Simulation summary

Ti2NiAl (space group P4/mmm) / r²SCAN / volume 14.7 Å³/atom